First-principles data

Calculations on Na2BaAl4Si4O16 (Iba2) with r2SCAN yield a number of electrons in occupied 2p states per O atom of 5.2 and a mean energy of the filled oxygen 2p states measured from the valence band edge of -2.17 eV. Calculations on Ba₂RhCuN (#123) with r2SCAN+rVV10 yield a number of electrons in occupied 5p states per Ba atom of 6.0, a centroid of the occupied Ba 5p PDOS (E_F = 0) of -13.61 eV, a number of electrons in occupied 4d states per Rh atom of 8.1, a centroid of the occupied Rh 4d PDOS (E_F = 0) of -2.63 eV, a number of electrons in occupied 3d states per Cu atom of 9.9 and a centroid of the occupied Cu 3d PDOS (E_F = 0) of -2.58 eV. With r2SCAN, we obtain for FrV2SbO8 (P-3) a number of electrons in occupied 2p states per O atom of 4.9 and a mean energy of the filled oxygen 2p states measured from the valence band edge of -1.90 eV. With r2SCAN+U, we obtain for LuUO4 (R-3m) a number of electrons in occupied 5f states per U atom of 2.5, a mean energy of the filled uranium 5f states measured from the valence band edge of -2.21 eV, a number of electrons in occupied 2p states per O atom of 4.7 and a mean energy of the filled oxygen 2p states measured from the valence band edge of -3.70 eV. Calculations on MnPtTiO₆ (#163) with r2SCAN+U yield a number of electrons in occupied 2p states per O atom of 4.9 and a mean energy of the filled oxygen 2p states measured from the valence band edge of -3.60 eV. Calculations on Cs₂YPaS₄ (#10) with r2SCAN+rVV10 yield a number of electrons in occupied 3p states per S atom of 4.8 and a centroid of the occupied S 3p PDOS (E_F = 0) of -4.13 eV. Calculations on BaPb₂MnBr₈ (#10) with r2SCAN+U+rVV10 yield a number of electrons in occupied 5p states per Ba atom of 6.0, a mean energy of the filled barium 5p states measured from the valence band edge of -11.76 eV, a number of electrons in occupied 6s states per Pb atom of 2.0, a mean energy of the filled lead 6s states measured from the valence band edge of -6.58 eV, a number of electrons in occupied 6p states per Pb atom of 1.3 and a number of electrons in occupied 3d states per Mn atom of 5.2. Calculations on Nb₂Mo₈Ga (#12) with r2SCAN yield a number of electrons in occupied 4d states per Nb atom of 4.1, a centroid of the occupied Nb 4d PDOS (E_F = 0) of -2.38 eV, a number of electrons in occupied 4d states per Mo atom of 5.2, a centroid of the occupied Mo 4d PDOS (E_F = 0) of -2.58 eV, a number of electrons in occupied 4s states per Ga atom of 1.1 and a centroid of the occupied Ga 4s PDOS (E_F = 0) of -7.34 eV. Calculations on KCu₂PdBr₈ (#2) with r2SCAN+U+rVV10 yield a number of electrons in occupied 3p states per K atom of 6.0, a centroid of the occupied K 3p PDOS (E_F = 0) of -12.95 eV, a number of electrons in occupied 3d states per Cu atom of 9.6, a centroid of the occupied Cu 3d PDOS (E_F = 0) of -3.16 eV, a number of electrons in occupied 4d states per Pd atom of 8.7 and a centroid of the occupied Pd 4d PDOS (E_F = 0) of -3.34 eV. Calculations on YBi₂IrO₈ (#65) with r2SCAN yield a number of electrons in occupied 5d states per Ir atom of 6.2, a centroid of the occupied Ir 5d PDOS (E_F = 0) of -4.65 eV, a number of electrons in occupied 2p states per O atom of 4.9 and a centroid of the occupied O 2p PDOS (E_F = 0) of -3.53 eV. Calculations on Cs₂CaIBr₃ (#71) with r2SCAN+rVV10 yield a number of electrons in occupied 5p states per Cs atom of 6.0, a mean energy of the filled cesium 5p states measured from the valence band edge of -6.79 eV, a number of electrons in occupied 5p states per I atom of 5.7, a mean energy of the filled iodine 5p states measured from the valence band edge of -0.93 eV, a number of electrons in occupied 4p states per Br atom of 5.8 and a mean energy of the filled bromine 4p states measured from the valence band edge of -0.84 eV. With r2SCAN+U, we obtain for MnFeO(BO₃) (#62) a number of electrons in occupied 3d states per Mn atom of 5.2, a mean energy of the filled manganese 3d states measured from the valence band edge of -2.66 eV, a number of electrons in occupied 3d states per Fe atom of 5.7, a mean energy of the filled iron 3d states measured from the valence band edge of -7.14 eV, a number of electrons in occupied 2p states per B atom of 1.0 and a mean energy of the filled boron 2p states measured from the valence band edge of -6.40 eV. Calculations on MgRh₄Zn₂Sn (#166) with r2SCAN yield a number of electrons in occupied 5p states per Sn atom of 2.8 and a centroid of the occupied Sn 5p PDOS (E_F = 0) of -4.17 eV. Calculations on Ti₂CrIr (#123) with r2SCAN yield a number of electrons in occupied 3d states per Ti atom of 2.9, a centroid of the occupied Ti 3d PDOS (E_F = 0) of -2.23 eV, a number of electrons in occupied 3d states per Cr atom of 5.2, a centroid of the occupied Cr 3d PDOS (E_F = 0) of -1.61 eV, a number of electrons in occupied 5d states per Ir atom of 7.9 and a centroid of the occupied Ir 5d PDOS (E_F = 0) of -3.86 eV. With r2SCAN, we obtain for Sc8P4S3 (C2/m) a number of electrons in occupied 3d states per Sc atom of 1.9, a centroid of the occupied Sc 3d PDOS (E_F = 0) of -3.03 eV, a number of electrons in occupied 3p states per P atom of 4.1, a centroid of the occupied P 3p PDOS (E_F = 0) of -3.41 eV, a number of electrons in occupied 3p states per S atom of 4.8 and a centroid of the occupied S 3p PDOS (E_F = 0) of -5.26 eV. With r2SCAN+rVV10, we obtain for NbW3S8 (Pmm2) a number of electrons in occupied 4d states per Nb atom of 4.1, a number of electrons in occupied 5d states per W atom of 4.9, a number of electrons in occupied 3p states per S atom of 4.3 and a centroid of the occupied S 3p PDOS (E_F = 0) of -3.57 eV. Calculations on La₂Ga₅Al (#38) with r2SCAN yield a number of electrons in occupied 4p states per Ga atom of 2.0, a centroid of the occupied Ga 4p PDOS (E_F = 0) of -3.00 eV, a number of electrons in occupied 3p states per Al atom of 1.9 and a centroid of the occupied Al 3p PDOS (E_F = 0) of -3.20 eV. With r2SCAN, we obtain for InRu2O6 (P-3m1) a number of electrons in occupied 2p states per O atom of 4.8 and a centroid of the occupied O 2p PDOS (E_F = 0) of -4.43 eV. Calculations on C₂₂H₃₀N₄O₆ (#2) with r2SCAN+rVV10 yield a number of electrons in occupied 2p states per C atom of 2.7, a mean energy of the filled carbon 2p states measured from the valence band edge of -5.95 eV, a number of electrons in occupied 1s states per H atom of 0.6, a mean energy of the filled hydrogen 1s states measured from the valence band edge of -6.49 eV, a number of electrons in occupied 2p states per O atom of 4.6 and a mean energy of the filled oxygen 2p states measured from the valence band edge of -5.10 eV. With r2SCAN, we obtain for Ba₂AgZn₃In₄ (#115) a number of electrons in occupied 5p states per Ba atom of 6.0, a centroid of the occupied Ba 5p PDOS (E_F = 0) of -13.65 eV, a number of electrons in occupied 4d states per Ag atom of 9.8, a centroid of the occupied Ag 4d PDOS (E_F = 0) of -4.95 eV, a number of electrons in occupied 3d states per Zn atom of 10 and a centroid of the occupied Zn 3d PDOS (E_F = 0) of -7.34 eV. With r2SCAN, we obtain for Y₂Zn₂GeSi (#59) a number of electrons in occupied 4p states per Ge atom of 3.7, a centroid of the occupied Ge 4p PDOS (E_F = 0) of -2.83 eV, a number of electrons in occupied 3p states per Si atom of 3.6 and a centroid of the occupied Si 3p PDOS (E_F = 0) of -2.90 eV. Calculations on EuPd2Si2 (I4/mmm) with r2SCAN yield a number of electrons in occupied 3p states per Si atom of 2.8 and a centroid of the occupied Si 3p PDOS (E_F = 0) of -3.37 eV. With r2SCAN, we obtain for La₂Rh₃Ir (#166) a number of electrons in occupied 5d states per La atom of 2.2, a centroid of the occupied La 5d PDOS (E_F = 0) of -2.73 eV, a number of electrons in occupied 4f states per La atom of 0.3, a centroid of the occupied La 4f PDOS (E_F = 0) of -1.85 eV, a number of electrons in occupied 4d states per Rh atom of 8.2 and a centroid of the occupied Rh 4d PDOS (E_F = 0) of -2.36 eV. Calculations on Y3Ir6P5 (Pmmn) with r2SCAN yield a number of electrons in occupied 4d states per Y atom of 2.2, a centroid of the occupied Y 4d PDOS (E_F = 0) of -3.39 eV, a number of electrons in occupied 5d states per Ir atom of 7.9, a centroid of the occupied Ir 5d PDOS (E_F = 0) of -3.72 eV, a number of electrons in occupied 3p states per P atom of 3.5 and a centroid of the occupied P 3p PDOS (E_F = 0) of -5.48 eV. Calculations on Ge₂OF₅ (#12) with r2SCAN yield a number of electrons in occupied 4s states per Ge atom of 0.9, a mean energy of the filled germanium 4s states measured from the valence band edge of -5.71 eV, a number of electrons in occupied 4p states per Ge atom of 0.8, a mean energy of the filled germanium 4p states measured from the valence band edge of -4.93 eV, a number of electrons in occupied 2p states per O atom of 5.0 and a mean energy of the filled oxygen 2p states measured from the valence band edge of -2.81 eV. With r2SCAN+rVV10, we obtain for Tl₂Zr₂S₅ (#15) a number of electrons in occupied 6s states per Tl atom of 1.9, a mean energy of the filled thallium 6s states measured from the valence band edge of -3.86 eV, a number of electrons in occupied 6p states per Tl atom of 0.9, a number of electrons in occupied 4d states per Zr atom of 2.6, a number of electrons in occupied 3p states per S atom of 4.6 and a mean energy of the filled sulfur 3p states measured from the valence band edge of -2.13 eV. With r2SCAN, we obtain for V₃Ru₂Rh (#123) a number of electrons in occupied 3d states per V atom of 3.8, a centroid of the occupied V 3d PDOS (E_F = 0) of -2.52 eV, a number of electrons in occupied 4d states per Ru atom of 7.3, a centroid of the occupied Ru 4d PDOS (E_F = 0) of -3.55 eV, a number of electrons in occupied 4d states per Rh atom of 8.3 and a centroid of the occupied Rh 4d PDOS (E_F = 0) of -3.55 eV. With r2SCAN+rVV10, we obtain for C₂₆H₃₂N₂O₂ (#1) a number of electrons in occupied 2p states per C atom of 2.8, a mean energy of the filled carbon 2p states measured from the valence band edge of -5.02 eV, a number of electrons in occupied 1s states per H atom of 0.7, a mean energy of the filled hydrogen 1s states measured from the valence band edge of -5.33 eV, a number of electrons in occupied 2p states per O atom of 4.2 and a mean energy of the filled oxygen 2p states measured from the valence band edge of -4.75 eV. Calculations on BaAg₂AuZn (#44) with r2SCAN yield a number of electrons in occupied 5p states per Ba atom of 6.0, a centroid of the occupied Ba 5p PDOS (E_F = 0) of -13.95 eV, a number of electrons in occupied 4d states per Ag atom of 9.9, a centroid of the occupied Ag 4d PDOS (E_F = 0) of -4.91 eV, a number of electrons in occupied 5d states per Au atom of 9.8 and a centroid of the occupied Au 5d PDOS (E_F = 0) of -4.61 eV. Calculations on MnGaAlO₄ (#63) with r2SCAN+U yield a number of electrons in occupied 3p states per Al atom of 0.7, a mean energy of the filled aluminum 3p states measured from the valence band edge of -4.91 eV, a number of electrons in occupied 2p states per O atom of 5.1 and a mean energy of the filled oxygen 2p states measured from the valence band edge of -4.02 eV. With r2SCAN+U, we obtain for Mn2VF8 (I-42m) a number of electrons in occupied 3d states per Mn atom of 5.1, a mean energy of the filled manganese 3d states measured from the valence band edge of -2.02 eV, a number of electrons in occupied 3d states per V atom of 2.7, a mean energy of the filled vanadium 3d states measured from the valence band edge of -3.85 eV, a number of electrons in occupied 2p states per F atom of 5.6 and a mean energy of the filled fluorine 2p states measured from the valence band edge of -4.48 eV. Calculations on CeRhSb (#62) with r2SCAN yield a number of electrons in occupied 5d states per Ce atom of 2.2, a centroid of the occupied Ce 5d PDOS (E_F = 0) of -2.40 eV, a number of electrons in occupied 4f states per Ce atom of 1.2, a centroid of the occupied Ce 4f PDOS (E_F = 0) of -0.35 eV, a number of electrons in occupied 4d states per Rh atom of 8.4 and a centroid of the occupied Rh 4d PDOS (E_F = 0) of -2.22 eV.